Computed values

Crystal  Case  Functional  Remark  Average bond angle at anions shared by neighboring octahedra [deg]  Largest absolute difference between a cell angle and 90° [deg]
Zn-substituted perovskite CaTiO3 (1 Zn on Ca sites per 8 formula units)  zero-stress equilibrium, Pm structure, pseudocubic a ≤ b ≤ c  DFT-PBEsol  not checked against measurements; the perovskite cell's tilts and polarity may come from its cation order  151.6  1.4